DFT results

LaCo6Sn4 (P-6m2, hexagonal) was studied in r²SCAN, where its net spin moment with SOC equals 8.93 μB per formula unit.